Simulation summary

ferroelectric LiTaO3 (R3c), +1.5% uniaxial strain along [0001] by r²SCAN => lattice constant a 5.115 Å, lattice constant c 14.01 Å, density 7.404 g/cm³, mean distance to the nearest neighbour 1.935 Å, shortest distance from Ta to its first shell of neighbours 1.909 Å, longest distance from Ta to its first shell of neighbours 2.085 Å [measured: unstrained LiTaO3 (3m, R3c): density = 7.45 g/cm³ (single crystal); unstrained LiTaO3 (rhombohedral perovskite, R3c): a = 5.153, c = 13.78 Å]
InGaS2 (R3m) by r2SCAN+D3(BJ) => lowest optical phonon at the zone centre (negative if imaginary) 21.56 cm⁻¹
hexagonal YPt2Al3 (P6/mmm) by HSE => theoretical band gap 0.0 eV
orthorhombic Mo2SnP (Pmn2_1) by GGA-PBEsol => bulk modulus 178 GPa
monoclinic Sr6SSe3Te2 (C2/m) by r²SCAN => density 4.460 g/cm³, mean distance to the nearest neighbour 3.135 Å, lattice constant a 19.69 Å, lattice constant b 4.509 Å, lattice constant c 9.050 Å, β of the conventional cell 103.3 °
Ru4Al3Ge (P4/mmm), on the lattice of Fe4Al3Ge by r²SCAN => density of states within about 0.2 eV of the Fermi level 0.519 states/eV per atom
cubic Mg3HgTe4 (P-43m) by rSCAN => theoretical band gap 1.6 eV
Ba2P (I41/amd) by optB88-vdW (remark: doubtful: it includes the strain energy of another functional's geometry) => formation energy -0.9 eV/atom
tetragonal TaCu3Zn2 (P4/mmm) by AM05 => density of states within about 0.4 eV of the Fermi level 0.425 states/eV per atom
triclinic LiS (P-1) by TM => volume 17 Å³/atom
CoAsO4 (C2/m), +1.2% biaxial strain in the (100) plane by r2SCAN+rVV10 => energy relative to the unstrained cell 4.893 meV/atom, mean in-plane stress, positive in tension 6.293 GPa
tetragonal VW2NbSi8 (P4/mmm) by LAK => density of states within about 0.4 eV of the Fermi level 0.248 states/eV per atom
monoclinic Ag2In2Se3S (Pm) by HISS => energy of mixing from AgInS2 and AgInSe2 in the Pmn21 structure -2.249 meV/atom
tetragonal Ag2UO4 (I4/mmm) by HSE => formation energy -1.9 eV/atom
tetragonal ZrZn2Si (P4/mmm) by HSE => volume 16 Å³/atom
cubic TiNbCr4 (F-43m) by GGA-PBEsol => formation energy -0.1 eV/atom
orthorhombic LiTlCl2 (Cmcm), +3% equibiaxial strain in (010) by r²SCAN => energy relative to the unstrained cell 3.653 meV/atom, mean in-plane stress, positive in tension 0.737 GPa
orthorhombic Rb2GeAs2 (Ibam) by PET-MAD-S 1.6 (machine-learned potential) => formation energy -0.5 eV/atom
trigonal LiLuTe2 (P3m1) by PET-OMat-S (machine-learned potential) => formation energy -1.2 eV/atom
orthorhombic Mo3B4 (Immm) by HSE12s (remark: without LO-TO splitting) => highest zone-center phonon 804 cm-1
hexagonal Mg3BN3, +0.75% equibiaxial strain in (0001) by rVV10 => lowest optical phonon at the zone centre (negative if imaginary) 51.82 cm⁻¹
tetragonal Zr4TiNb3Ge4 (I-42m) by GGA-PBEsol => transverse speed of sound in a polycrystal 2.864 km/s, elastic Debye temperature 364.1 K
orthorhombic GaAlIn2PAs3 (Pmm2) by HSE => volume 25 Å³/atom
orthorhombic Mg6GaAl (Amm2) by r²SCAN => density 2.452 g/cm³, mean distance to the nearest neighbour 3.040 Å, lattice constant a 4.992 Å, lattice constant b 6.219 Å, lattice constant c 10.58 Å, mean distance from the Ga site to its 12 nearest neighbours 3.069 Å
trigonal TeAsF (P3m1) by PET-MAD-S 1.6+D3(BJ) (machine-learned potential) (remark: doubtful: it relaxed to a cell whose proportions differ from the given one's by over 8%) => volume 20 Å³/atom
orthorhombic Ga4N2PAs (Pmm2) by DFT-LDA => volume 15 Å³/atom
rhombohedral RhAlF6 (R-3) by GGA-PBEsol => electron effective mass 4.45 m_e
tetragonal Ba2MnZn2As2O2 (I4/mmm), -1% equibiaxial strain in (001) by PBEsol+SOC => density of states within about 0.2 eV of the Fermi level 0.338 states/eV per atom, largest spin moment on one atom 4.085 μB, largest orbital moment on one atom, in size 0.006 μB
monoclinic Mg2PbSnS4 (P2/m) by GGA-PBEsol (remark: doubtful) => electron effective mass 0.30 m_e
monoclinic HfWTi2Si4 (Pm), with the lattice vectors of HfZrTi2Si4 by r2SCAN+SOC => density of states within about 0.2 eV of the Fermi level 0.523 states/eV per atom
Nb4CN3 (Amm2) by DFT-LDA => density of states within about 0.2 eV of the Fermi level 0.378 states/eV per atom
tetragonal Y2ZrZn (P4mm) by DFT-LDA => density of states within about 0.2 eV of the Fermi level 1.199 states/eV per atom, mean Fermi velocity 2.431 10⁵ m/s